SCAN+rVV10 gives a neutral Si-site vacancy (site 1 of 5) in trigonal MoSi5C6 (P3m1) (48-atom supercell) a density of states N(E) averaged over approximately EF ± 0.4 eV of 0.189 states/eV per atom.